Computed values

We ran TM on a neutral missing Cu atom (site 1 of 2) in tetragonal Cu3FeZr4 (space group P4/mmm) (vs. pure elements, 32 atoms/cell) (remark: doubtful: it includes the strain energy of another functional's geometry) and found that its formation enthalpy is 1.4 eV.